First-principles data

| Crystal | System | Functional | Remark | Result |
|---|---|---|---|---|
| the reaction Ti(C2H5)F3* → TiF3* + C2H5* on Al-terminated Al3Ti(110) | - | rev-vdW-DF2 | - | Ti-C distance in the transition state (breaking bond) 3.76 Å; magnitude of the transition state's imaginary frequency (rigid slab) 133 cm-1; net Bader charge on the adsorbate in the transition state -2.21 e; zero-point correction to the forward barrier -0.06 eV |
| the reaction TiCpCl* → TiCl* + (Cp)* on Si-terminated C54-TiSi2(111) precovered with 8.8 Si per nm² | 1.36 nm² cell | rev-vdW-DF2 | the saddle is mainly another motion than the bond's breaking | Ti-C distance in the transition state (breaking bond) 2.29 Å; magnitude of the transition state's imaginary frequency (rigid slab) 25 cm-1; net Bader charge on the adsorbate in the transition state 0.50 e; zero-point correction to the forward barrier -0.09 eV |
| reaction Ti(CH2)* → Ti* + CH2* on Al-terminated γ-TiAl(110) | - | rev-vdW-DF2 | the saddle has no imaginary mode on a rigid slab; the barrier may be too low, as DFT didn't follow the whole path | Ti-C distance in the transition state (breaking bond) 4.00 Å; net Bader charge on the adsorbate in the transition state -0.95 e; zero-point correction to the forward barrier -0.02 eV |